DFT (r2SCAN) run on Ni solute at the (11-22)[1-100] STGB in hcp Ru, 1.06 solute atoms/nm² (remark: this method missed its lab check) finished: segregation energy at the most favorable segregation site, referenced to the lowest-energy bulk Ru site (negative means segregation is favorable) = -0.17 eV